With rMS-RPBEl, we obtain for Ta5W4Al [P4/mmm, #123] a theoretical band gap of 0.0 eV. With DFT-PBEsol, we obtain for RuPdSb [F-43m, #216] (remark: without LO-TO splitting) a highest zone-center phonon of 230 cm⁻¹. With SevenNet-l3i5 (machine-learned potential), we obtain for CaLaAg [I4mm, #107] (fixed CaLaZn cell) a bulk modulus of 34 GPa. With LAK, we obtain for ordered Na2.5Li0.5Sb0.5As0.5 [R3m, #160] (remark: doubtful: it includes the strain energy of another functional's geometry) a formation energy of -0.5 eV per atom. With DFT-r2SCAN, we obtain for TlCuTiS3 [P2_1/m, #11] (remark: doubtful) a hole mass (harmonic mean over directions) of 1.019 m_e. Calculations on Cs4ZnCdSb2H2 [Pm] (+0.5% uniaxial strain along [001]) with DFT-r2SCAN (remark: doubtful) yield an electron effective mass of 0.42 electron masses. With DFT-r2SCAN, we obtain for Rb2CaBr2I2 [I4/mmm, #139] a volume of 42 Å³ per atom. Calculations on GeHf5N8 [F-43m, #216] with PET-OMAD-S (machine-learned potential) yield a lowest optical phonon at the zone centre (negative if imaginary) of 66.37 cm⁻¹. Calculations on Fe4Pd3Ni [I4/mmm, #139] ((001) in-plane biaxial strain of +1.6%, no out-of-plane cell relaxation) with DFT-r2SCAN yield a magnetic moment of 1.7 μB per atom. With DFT-r2SCAN, we obtain for Fe3AlInSi3 [P-1, #2] (+2% isotropic strain within the (001) plane) (remark: doubtful: two programs disagree under PBEsol) an energy relative to the unstrained cell of 10.40 meV/atom. Calculations on ScLaSe3 [P2_1/m, #11] with SevenNet-l3i5 (machine-learned potential) yield a formation energy of -1.8 eV per atom. Calculations on GaPdMn2N [P4/mmm, #123] with PET-OMat-S (machine-learned potential) (remark: not the ground state) yield an elastic constant C44 of 30.64 GPa, a Poisson's ratio (Hill average) of 0.317, a longitudinal speed of sound in a polycrystal of 4.181 km/s, a transverse speed of sound in a polycrystal of 2.165 km/s and an elastic Debye temperature of 308.3 K. Calculations on ReFeCoGe [F-43m, #216] with DFT-PBEsol yield a volume of 12 Å³ per atom. Calculations on Ti5Mo6Cu [Immm, #71] with DFT-HSE06 yield a volume of 15 Å³ per atom. Calculations on PtPd5 [P-62m, #189] with EAM (force field) yield a volume of 15 Å³ per atom. With DFT-HSE06, we obtain for K2CuAuCl6 [I4/mmm, #139] a theoretical smallest direct gap of 0.712 eV.